Formula	Space group	System	Method	Remark	Result
ScHfZn₂	P4/mmm, tetragonal	-	HSE06	doubtful: it includes the strain energy of another functional's geometry	ΔH_f -0.29 eV/atom
In₄Al₂P₅Sb	P1, triclinic	tin-on-phosphorus substitution (site 4 of 5), 1 of 10 replaced	r2SCAN+D3(BJ)-ATM	doubtful: the moment doesn't fit the electron count, so bands are partly filled on this k-mesh	net magnetic moment of the simulation cell (spin only) 0.556 μ_B; largest local magnetic moment (spin contribution) 0.103 μ_B